Crystal & Case & Method & Remark & Result \\
\hline
elementary step CH$_3$C(CH$_2$)(CH$_3$)N* + * → CH$_3$C(CH$_3$)N* + CH$_2$* on Mo(110) & - & harmonic transition-state theory on r²SCAN+rVV10//rev-vdW-DF2 & the same calculation in rev-vdW-DF2 missed its lab check on barriers & lg(k$_{fwd}$/s⁻¹) at 200 °C 8.2; lg(k$_{fwd}$/s⁻¹) at 300 °C 9.1; lg(k$_{fwd}$/s⁻¹) at 400 °C 9.8; log10 k$_b$ (s⁻¹ per site, unit coverages) at 300 °C 4.1 \\
reaction Ru(PhEt)(chd)* → Ru(PhEt)* + chd* on Ru(0001) precovered with 5.0 O per nm² & 1.59 nm² cell, PhEt: ethylbenzene, chd: 1,3-cyclohexadiene & harmonic transition-state theory on optB88-vdW//rev-vdW-DF2 & the same calculation in rev-vdW-DF2 missed its lab check on clean surfaces' barriers; DFT didn't follow the whole path; may be too fast, as any rise to the separated fragments isn't counted & lg(k$_{fwd}$/s⁻¹) at 200 °C -24.5; lg(k$_{fwd}$/s⁻¹) at 300 °C -17.7; lg(k$_{fwd}$/s⁻¹) at 400 °C -12.9; log10(reaction probability per collision from the gas) at 300 °C, site blocking by the layer ignored -20.6 \\